Computed values

Calculations on AlCo3 in P-6m2 with PBEsol yield a density of states within about 0.2 eV of the Fermi level of 0.758 states/eV per atom, a mean Fermi velocity of 3.077 10⁵ m/s, a spin polarisation near the Fermi level of -30.33 % and a largest spin moment on one atom of 1.616 μB.
With PBEsol, we obtain for the Ag8In(001) surface in I4/mmm (6.2 Å slab) (remark: doubtful) a density of states within about 0.2 eV of the Fermi level of 0.281 states/eV per atom.
Calculations on the (11-20) surface of hcp Au in P63/mmc (7.1 Å film) with HSE06 (remark: doubtful) yield a density of states within about 0.2 eV of the Fermi level of 0.198 states/eV per atom.
With WC, we obtain for the AgFeSc2(110) surface in P4/mmm (8.8 Å slab) (remark: doubtful) a density of states within about 0.2 eV of the Fermi level of 1.041 states/eV per atom.
With LDA, we obtain for Al3FeSc4 in P4/mmm a density of states within about 0.2 eV of the Fermi level of 0.383 states/eV per atom.
With r2SCAN, we obtain for the Bi4SY5(001) surface in I4/m (9.2 Å slab) a density of states within about 0.2 eV of the Fermi level of 0.274 states/eV per atom.
Calculations on the GaLaPt2(11-20) surface in P63/mmc (10.9 Å slab) with HISS yield a density of states within about 0.2 eV of the Fermi level of 0.394 states/eV per atom.
Calculations on Al3CoCuNi in P4mm with PBEsol+SOC yield a density of states within about 0.2 eV of the Fermi level of 0.329 states/eV per atom, a largest spin moment on one atom of 0.384 μB and a largest orbital moment on one atom, in size of 0.011 μB.
With vdW-DF3-opt1, we obtain for CrP2Ru in Pmc21 a density of states within about 0.2 eV of the Fermi level of 0.778 states/eV per atom.
With GAM, we obtain for the Pd2Si2Zr(010) surface in Cmc21 (16.8 Å slab) a density of states within about 0.2 eV of the Fermi level of 0.484 states/eV per atom.
Calculations on a thin (100)-oriented layer of CoFeSi2Sr (around 12 angstroms thick, outermost strontium swapped out for europium) with r2SCAN (remark: doubtful) yield a density of states within about 0.2 eV of the Fermi level of 0.759 states/eV per atom, a spin polarisation near the Fermi level of 13.39 % and a largest spin moment on one atom of 6.849 μB.
With r2SCAN, we obtain for the (100) surface of SrAg2Zn2 in P4/nmm (8.9 Å film) (remark: doubtful) a density of states within about 0.2 eV of the Fermi level of 0.451 states/eV per atom.